First-principles data

the first transition state in the aqueous cleavage of the Si-O bond of Si(CH3)(OH)2-OSiH3 (a cluster model of a low-k organosilicate) by water, 2 further explicit waters, in pure water, associative path; at this point: Si-O forms and 2 H transfers
functional: ωB97M-V/SMD//B3LYP-D4
Si-O Wiberg bond order (bond to the leaving group): 0.52
intrinsic atomic orbital charge on the central Si: 1.78 e
intrinsic atomic orbital charge on the leaving O: -1.04 e
Si-O Wiberg bond order (forming bond): 0.51

tetragonal (P42/nmc) HfO2 with Tb on 18.8% of the cation sites and compensating vacancies on 4.69% of the O sites, stress-free, one quasi-random Hf26Tb6O61 cell
functional: r2SCAN+rVV10
remark: the tetragonal cell is distorted, and is tetragonal only on average; nearer to cubic than to tetragonal
effective coordination number of Tb: 7.4
mean bond length of Tb: 2.347 Å
effective coordination number of Hf: 6.7
mean bond length of Hf: 2.135 Å
effective coordination number of O: 3.5
mean bond length of O: 2.159 Å

amorphous form of In2O3, O atom (bonded to 3 In; to 4 In without the defect; 3.37 Å from the defect) at an O vacancy (charge 0; the missing O was bonded to 4 In; nearest metals In at 2.0 Å, In at 2.2 Å, In at 2.5 Å, In at 2.5 Å and In at 3.4 Å)
functional: DFT (r2SCAN)
remark: such values missed their lab check; a learned potential made the glass; it may ionize in a larger cell
quadrupole coupling C_Q of ¹⁷O: 5.19 MHz
field-gradient asymmetry η: 0.33

m-ZrO2, carbon dopant on an oxygen site neighboring a titanium dopant on a zirconium site, charge +1, spin 1/2, on the O site with 3 Zr at a mean 2.09 Å, about C1 symmetry, nucleus: Zr with 6 O at 2.04 to 2.28 Å and 1 C at 2.69 Å, 2.69 Å from the atom with the most spin
functional: r2SCAN on HSE06 geometries
remark: hardly checked against measurements for such a metal; this charge is never the stable one; the isotropic part lacks core polarization; in a test radical the isotropic part was over 25% off the all-electron value
axial ⁹¹Zr hyperfine coupling b (A∥ = a + 2b): -1.88 MHz

OH-terminated anatase TiO2(001) (4.7 terminal OH nm⁻²), surface Ti atom (bonded to 5 O, and to O of the adsorbate; 1.6 Å below the adsorbate-free surface's top heavy atom; one of 2 alike) beside reacted MeSO3H (split into CH3O3S (on Ti) and H (on O)), 0.78 nm⁻² coverage
functional: PBEsol ΔSCF on r2SCAN+rVV10 geometries
remark: its lab check passed, but had no case like this; the real surface's full reconstruction is left out; other products may be lower; less sure for a transition metal in a compound
core-level Ti 2p3/2 binding-energy shift (relative to the substrate's own line): 0.10 eV

cubic BAs (space group F-43m), As on B's site, net spin 0 μB at charge +2 and 1 μB at charge +1
functional: DFT (r2SCAN)
remark: this method missed its lab check
transition level above valence band (+2/+1): 0.47 eV
transition level below conduction band (+2/+1): 0.91 eV

β-Ga2O3, fluorine dopant on an oxygen site neighboring an iron dopant on a gallium site, charge +1, spin 5/2, on the O site with 3 Ga at a mean 1.91 Å and the Ga site with 6 O at a mean 2.00 Å, about C1 symmetry, nucleus: O with 3 Ga at 1.87 to 2.12 Å and 1 Fe at 1.98 Å, 1.98 Å from the atom with the most spin
functional: PBEsol on HSE06 geometries
isotropic ¹⁷O hyperfine coupling a: -12.3 MHz
axial ¹⁷O hyperfine coupling b (A∥ = a + 2b): -3.48 MHz
quadrupole coupling eQVzz/h of ¹⁷O: -2.31 MHz
net spin on the atom (in its Voronoi cell): 0.157 electrons

wurtzite ZnO, scandium dopant on a zinc site, charge state +1
functional: PBEsol (partly with r2SCAN force constants) + T-matrix
remark: not checked against measurements; the defect's scattering is probably a little low; a charged defect's resonance can depend on the cell's size
lowest resonant phonon-scattering frequency (sharp or broad, from the scattering phase shifts): 2.7 THz

single magnesium adatom on the clean (100) surface of silicon with a p(2×2) buckled-dimer reconstruction, prior to any reaction with the substrate
functional: DFT-PBEsol
remark: the same calculation in r2SCAN+rVV10 missed its lab check; may include a change of the surface itself
binding energy against the free atom (positive if bound): 1.86 eV

corundum (Al2O3), hafnium dopant on an aluminum site neighboring an oxygen self-interstitial, energetically preferred configuration in each charge state
functional: DD-r2SCAN
remark: not checked against measurements
transition level above valence band (+2/+1): 1.42 eV
pressure coefficient of the transition level's height above the valence band (+2/+1): -5 meV/GPa
pressure coefficient of the transition level's depth below the conduction band (+2/+1): 55 meV/GPa

one F atom on free-standing graphene with a four-atom hole (one C and its three neighbours) whose 6 rim atoms each carry one H
functional: HSE06-D3(BJ) on r2SCAN+rVV10 geometries
remark: barely checked against measurements
binding energy (at its deepest site, against the free atom, positive if bound): 3.02 eV
energy relative to ½ F2 (at its deepest site): -2.26 eV
energy relative to an adatom on the pristine sheet (at its deepest site): -1.78 eV

m-HfO2, scandium dopant on a hafnium site neighboring a tantalum dopant on a hafnium site, energetically preferred configuration in each charge state
functional: HSEsol
remark: not checked against measurements
lowest principal value of the elastic dipole (positive if it expands the crystal) (charge 0): -6.9 eV
middle principal value of the elastic dipole (positive if it expands the crystal) (charge 0): -5.1 eV
highest principal value of the elastic dipole (positive if it expands the crystal) (charge 0): -4.3 eV

Al3YN4 (space group Cm), platinum dopant on an yttrium site, chemically ordered alloy, elemental reservoirs (Δμi = 0 for all species)
functional: hybrid DFT (HSE06)
remark: a hybrid suits this metal reservoir poorly; not checked against measurements
formation energy with Fermi level at valence band top (charge -2): 10.38 eV
formation energy with Fermi level at valence band top (charge -3): 14.05 eV

CH3CH2O adsorbed on the Ru(0001) surface precovered with 9.8 × 10^14 O atoms/cm², lateral cell area: 1.02 nm²
functional: r2SCAN+rVV10//rev-vdW-DF2
remark: the same calculation in rev-vdW-DF2 missed its lab check on clean surfaces
formation energy (against CH4(g), H2O(g) and H2(g)): 1.08 eV
change in adsorption energy from the clean surface (positive if weaker): 0.35 eV

threefold-coordinated (sp²) amorphous BN, reaction B-N + H2S → B-SH + H-N of one molecule with one B-N bond, minimum over the sampled bonds of this type
functional: rev-vdW-DF2 on r2SCAN+rVV10 geometries
remark: barely checked against measurements; the glass is a bond-switching model; probably about 0.2 eV too low, to judge by coupled cluster on molecules
transition-state energy (relative to the free gas and the empty glass): -0.10 eV

the aqueous cleavage of the Si-N bond of Si(NH2)3-N(SiH3)2 (a cluster model of silicon nitride) by water (helped by H3PO4), 3 further explicit waters, etchant at 1 mol/L, associative path
functional: ωB97M-V/C-PCM//B3LYP-D4
remark: this method missed its lab check
Gibbs energy of the fourth transition state relative to the separated reactants (Si-O forms, 25 °C): 15.6 kJ/mol
Gibbs energy of the fourth intermediate relative to the separated reactants (adduct, 25 °C): -24.4 kJ/mol
Gibbs energy of the fifth intermediate relative to the separated reactants (adduct, 25 °C): -69.6 kJ/mol
Gibbs energy of the sixth transition state relative to the separated reactants (H transfer, 25 °C): -21.5 kJ/mol
Gibbs energy of the sixth intermediate relative to the separated reactants (adduct, 25 °C): -21.4 kJ/mol
Gibbs energy of the seventh transition state relative to the separated reactants (Si-N breaks, 25 °C): 10.4 kJ/mol

AlH3(N(CH3)3) adsorbed on Al/Rh-terminated RhAl(110) precovered with 15.8 Rh per nm², lateral cell area: 1.01 nm²
functional: rev-vdW-DF2
remark: this method missed its lab check on clean surfaces; an adsorbed state may be short-lived; it may split as it lands
adsorption energy (negative if bound): -3.72 eV

4H-SiC, vanadium dopant on a silicon site, 4H polytype, charge -1, spin 1, on the quasi-cubic site of Si, about C3v symmetry, nucleus: Si with 4 C at 1.85 to 1.91 Å, 3.14 Å from the atom with the most spin, mean of 3 alike
functional: r2SCAN on HSE06 geometries
net spin on the atom (in its Voronoi cell): 0.010 electrons

α-cristobalite SiO2(101) with 4.9 single silanols per nm², band of the symmetric Hf-O stretch of O bonded to C and Hf (mixed with the O-C stretch of CH3 bonded to O; one mode per cell) at the reacting site after the step O-Hf(OMe)3* + H2S → O-Hf(OMe)2(SH)* + MeOH (earlier: Hf(OMe)4 monomer binds at O-H and loses OMe as MeOH), 1.6 nm² cell
functional: r2SCAN+rVV10
remark: not checked against measurements; the product may have lower forms; less sure, as it couples to atoms that were held
infrared intensity (per cell, field normal to the surface): 12 km/mol

rock-salt MgO, hafnium dopant on a magnesium site, 1 × 10²⁰ cm⁻³ defects in the +1 charge state, 1 unpaired electron each, at 300 K in the relaxation time approximation, excluding scattering by free carriers
functional: r2SCAN + T-matrix and Boltzmann transport
remark: this method missed its lab check on dopants that give free carriers; the defect's scattering is probably a little low; leaves out scattering by the defect's spin or reorientation
phonon frequency (below which 50% of the heat is carried): 7.0 THz
phonon mean free path (below which 50% of the heat is carried): 16 nm

hexagonal La2O3, aluminum dopant on a lanthanum site neighboring a strontium dopant on a lanthanum site, charge 0, spin 1/2, about C1 symmetry, nucleus: La with 7 O at 2.33 to 2.70 Å, 2.63 Å from the atom with the most spin
functional: hybrid DFT (HSE06)
remark: a lower, rearranged state exists; the isotropic part lacks core polarization
isotropic ¹³⁹La hyperfine coupling a: 9.85 MHz
axial ¹³⁹La hyperfine coupling b (A∥ = a + 2b): 27.0 MHz

InMe3 adsorbed on InP(100)-(2×2), ending in P dimers with one H each, coverage 0.72 per nm², intact
functional: r2SCAN+rVV10
remark: not checked against measurements; at best metastable, as a reacted form is lower in r2SCAN+rVV10
adsorption energy (negative if bound): -1.01 eV

gaseous Mn(CO)2, name: dicarbonylmanganese
functional: G0W0@ωB97X-D3(BJ)//ωB97X-D3(BJ)
remark: not checked against measurements
binding energy of occupied level 1 (counted from the highest, with levels of like energy grouped): 6.4 eV
binding energy of occupied level 2 (counted from the highest, with levels of like energy grouped): 7.9 eV
binding energy of occupied level 3 (counted from the highest, with levels of like energy grouped): 8.3 eV
binding energy of occupied level 4 (counted from the highest, with levels of like energy grouped): 9.0 eV
binding energy of occupied level 5 (counted from the highest, with levels of like energy grouped): 13.9 eV
binding energy of occupied level 6 (counted from the highest, with levels of like energy grouped): 15.2 eV

dimerized Ge(100)-(2×1) with one terminal Ge-H bond per dimer atom, etch step (*Ge)2(*GeH)Ge(OH) + H2O(g) → (*Ge)(*GeH)Ge(OH)2 + *GeH (H2O breaking the Ge-Ge back bond), 1.28 nm² slab model
functional: transition-state theory on RPBE//r2SCAN+rVV10
remark: r2SCAN+rVV10 missed its lab check on barriers
log10 of the rate of crossing the barrier in s⁻¹ (from the gas at 1 Torr, per free site, 25 °C): -24.7
log10 of the rate of crossing the barrier in s⁻¹ (from the gas at 1 Torr, per free site, 250 °C): -13.5
log10 of the rate of crossing the barrier in s⁻¹ (from the gas at 1 Torr, per free site, 600 °C): -7.4